Calculated properties

## amorphous GaZnO_x (Ga/Zn = 1/1), O atom (of a hydroxyl; neighbours Ga at 1.93 Å (which has 5 O), Zn at 2.04 Å (5 O); H at 0.984 Å; 0.98 Å from the defect) at interstitial H (charge -1; as a hydroxyl; nearest metals Zn at 2.6 Å, Ga at 2.6 Å, Zn at 2.7 Å, Zn at 2.8 Å and Ga at 2.9 Å)
r2SCAN ΔSCF results
remark: a learned potential made the glass; metals trap two of the electrons; without the cell's charged background, about 0.2 eV higher per unit of positive charge
O 1s core-level binding energy shift relative to the O average in the defect-free film: 0.13 eV

## amorphous InZnO_x (In/Zn = 5/1), Zn atom (bonded to 4 O; 3.51 Å from the defect) at interstitial H (charge -1; as a hydroxyl; nearest metals Zn at 2.3 Å, Zn at 2.6 Å, In at 2.7 Å, In at 2.7 Å and In at 3.0 Å)
r2SCAN results
remark: not checked against measurements; a learned potential made the glass; it may ionize in a larger cell; metals trap two of the electrons, and in HSE06 such forms are almost never as stable as charge +1; includes a lasting rearrangement of the glass; without the cell's charged background, about 0.2 eV higher per unit of positive charge; with the core hole its sign may differ
initial-state Zn 1s core-level binding energy shift relative to the Zn average in the defect-free film: 0.05 eV
Zn 1s binding energy shift without final-state effects, relative to the same atom in the absence of the defect: -0.02 eV

## complex of MoH2(O)2 with SiH3Br formed when MoH(O)2Br and SiH4 exchange ligands in the gas phase, S = 0
PW6B95-D3(BJ)//ωB97X-D3(BJ) results
remark: not checked against measurements
enthalpy relative to the separated reactants at 298 K: 31.2 kJ/mol

## missing oxygen atom with 2 added hydrogen atoms near the interface of o-HfO2(100) on a-SiO2, orthorhombic HfO2 side, distance to interface 1 = 0.3 Å
r2SCAN results
remark: one site in one model; a metastable level in HSE06; the passivant doesn't stay bonded at the defect; includes a wider rearrangement of the stack; its depth differs with its charge; the same calculation in HSE06 missed its lab check
ε(+4/+3) − E_VBM (orthorhombic HfO2): 4.34 eV

## the reaction HCOOH* → CHOH* + O* on Ir(111) precovered with 1.2 (EtCp) per nm², 1.61 nm² cell
r2SCAN+rVV10//rev-vdW-DF2 results
remark: not checked against measurements
ΔE of reaction with adsorbates at infinite separation: 0.16 eV

## amorphous InGaO_x (In/Ga = 3/1), Ga atom (bonded to 4 O; 3.68 Å from the defect) at an O vacancy holding two H (charge 0; as two H on metals; the missing O was bonded to 3 In and 1 Ga; nearest metals In at 2.1 Å, Ga at 2.2 Å, In at 2.3 Å, In at 2.4 Å and In at 3.3 Å)
r2SCAN results
remark: not checked against measurements; a learned potential made the glass; with the core hole its sign may differ
initial-state Ga 1s core-level binding energy shift relative to the Ga average in the defect-free film: 0.10 eV
Ga 1s binding energy shift without final-state effects, relative to the same atom in the absence of the defect: 0.16 eV

## aminated monoclinic HfO2(001) with 3.8 bridging NH2 and 3.8 bridging OH per square nanometre, band of the bend of OH bonded to two Hf (the lower in wavenumber of 2 such; 3 modes per cell) at the reacting site before the step N-H* + MoO2Cl2 → N-MoO2Cl* + HCl, cell area 1.1 nm²
r2SCAN+rVV10 results
remark: such values missed their lab check in r2SCAN+rVV10
ν̃_harm of the band's lowest-wavenumber component: 836 cm⁻¹
upper end of the band's harmonic frequency range: 847 cm⁻¹

## a-HfO2/a-InGa3Zn2O8 stack, O atom (bonded to 3 Ga at 1.86 to 1.87 Å; 2.9 Å from the defect's centre; 3.3 Å into the amorphous InGa3Zn2O8 from the interface) at an O vacancy with added F (charge +1; 1.1 Å into the amorphous InGa3Zn2O8 from the interface) in a stack
HSE06 ΔSCF results
remark: atoms' shifts narrowly missed their lab check; one small model of the interface; includes a wider rearrangement of the stack
XPS binding-energy shift of O 1s from the same atom's defect-free value: 0.84 eV